Simulation summary

HSE06 (relaxed in HSE06) + transition-state theory with r²SCAN prefactors predicts that hydrogen interstitial (H_i) in a-InGaZnO4 quenched at a rate of 3 K/ps (mean value over samples) (remark: a learned potential made the glass; the activation energy is too high, to judge by measurements) has a log10 of the defect's diffusivity in cm²/s (at 100 °C, Fermi level at the conduction band minimum, with trapping at charge -1) of -17.4 and a log10 of the defect's diffusivity in cm²/s (at 200 °C, Fermi level at the conduction band minimum, with trapping at charge -1) of -14.0.
rev-vdW-DF2 with HSE06 band edges predicts that a F interstitial in tetragonal ordered Ga0.5Al0.5Sb (space group P-4m2) (ordered alloy, elemental reference states for all atomic chemical potentials) (remark: a lower state may be missing; not checked against measurements) has a formation energy with Fermi level in mid gap of -3.25 eV and a most stable charge with Fermi level in mid gap of -1 e.
r²SCAN on HSE06 geometries predicts that Ti substituting for La in A-type lanthanum oxide (charge +2, spin 1/2, about Cs symmetry, nucleus: La with 7 O at 2.35 to 2.83 Å, 4.98 Å from the atom with the most spin, mean of 2 alike) has a net spin on the atom (in its Voronoi cell) of 0.000 electrons.
r2SCAN predicts that Be on Ga's site next to Fe on Ga's site in wurtzite GaN (space group P63mc) (in its lowest form at each charge) (remark: not checked against measurements) has a relaxation volume (charge -1, Fermi level at the valence band top) of -6.2 Å³, a relaxation volume (charge -1, Fermi level at the conduction band bottom) of -11.9 Å³, a slope of the formation energy with tensile biaxial strain in the (001) plane (charge -1, Fermi level at the valence band top) of 143 meV/%, a slope of the formation energy with tensile strain under uniaxial stress along [100] (charge -1, Fermi level at the valence band top, minimum over orientations) of 47 meV/% and a slope of the formation energy with tensile strain under uniaxial stress along [100] (charge -1, Fermi level at the valence band top, maximum over orientations) of 51 meV/%.